First-principles data

Crystal	Symmetry	System	Method	Remark	Result
BaSi(PO4)2	C2/m	-	r2SCAN0	-	electronic contribution to the dielectric constant 2.59; lowest optical phonon frequency at Γ 91 1/cm; wavenumber of the highest vibrational mode at the Brillouin zone center with TO–LO splitting 1310 1/cm
telluropalladinite (Pd9Te4)	-	-	r2SCAN	-	spectral width of the hyperbolic region 0.00 eV; C* value in CIELAB colour space 7; L* colour parameter 78; CIELAB a* 2; b* value 7; minimum principal-axis plasma energy ħω_p,min 1.40 eV
Ta8Mn	I4/mmm, #139	(210) surface, spin-unpolarized	r2SCAN	-	surface energy γ 2.8 J/m²
Ag2HgGeTeS3	Cm, #8	-	r2SCAN+rVV10	-	ρ_calc 6.06 g/cm^3; energy above the convex hull of competing phases 41 meV atom⁻¹; crystal binding energy relative to isolated atoms 3.08 eV/atom
NaSbS2	C2/m	(010) surface	r2SCAN+rVV10	-	surface energy γ 0.3 J/m²
MgTiV(PO4)3	R3c	-	r2SCAN+U	the magnetic order is undecided	total magnetic moment per atom 0.1 μ_B/atom
Li2PbGeO4	I-42m, #121	-	Boltzmann equation in r2SCAN	-	Wigner coherence term as a fraction of the total lattice thermal conductivity at 300 K (r2SCAN, Boltzmann transport) 18.00 %; κL,max/κL,min at 300 K (r2SCAN, BTE) 1.42; minimum principal component of κph(300 K) from the BTE at the r²SCAN level 1.92 W/(m·K); r2SCAN average phonon linewidth-to-frequency ratio at 300 K 5.6 %; r2SCAN direction-averaged lattice thermal conductivity κL at 300 K 2.45 W/(m·K)
Zr2PbSi3	Pmmn, #59	-	r2SCAN	-	ρ_calc 6.85 g/cm^3; energy above the convex hull of competing phases 298 meV atom⁻¹; crystal binding energy relative to isolated atoms 5.06 eV/atom; electronic density of states at the Fermi level N(EF) 0.30 per eV per atom
TaW	Pm-3m, #221	-	r2SCAN	-	ρ_calc 18.03 g/cm^3; energy above the convex hull of competing phases 9 meV atom⁻¹; crystal binding energy relative to isolated atoms 8.06 eV/atom; electronic density of states at the Fermi level N(EF) 0.78 per eV per atom
Hf4PdC3	P6_3/mmc, #194	-	r2SCAN	-	average volume per atom 14 Å^3/atom
NdZnGa3	I4mm	-	r2SCAN	-	λ⟨ω²⟩ (r2SCAN, with any SOC correction) 60 meV²; electron-phonon-coupling-weighted log-average phonon energy 9.6 meV
3R-calcium digermanide	-	-	r2SCAN, with independent particles	-	optical constant k of the film at 365 nm 2.97; thin-film refractive index (n) at λ = 365 nm 2.75
Ca3AlAs3	Pnma	-	r2SCAN+rVV10 with independent particles and HSE06's gap, where absorption reaches 1 per μm	0.55 eV above the gap	absorption onset (α = 1 μm⁻¹) 1.87 eV
Fe7Co	R-3m, #166	(10-14) surface	r2SCAN	-	surface energy γ 2.5 J/m²
matlockite-type BaIF	P4/nmm	temperature: 300	Boltzmann equation in the hybrid HSE06	-	mean phonon thermal conductivity at 300 K from Boltzmann transport with the HSE06 hybrid functional 1.23 W/(m·K); HSE06-BTE phonon thermal conductivity at 300 K, minimised over all directions 0.77 W/(m·K); ratio of κL along the most conductive direction to that along the least conductive at 300 K (Boltzmann transport, HSE06) 1.90; mean relative phonon linewidth at 300 K (BTE, HSE06) 5.04 %; ratio of coherences' conductivity κC to total lattice thermal conductivity at 300 K (Boltzmann equation, HSE06) 9.33 %
beta1-PdZn	-	-	linear response in r2SCAN	-	λ 0.18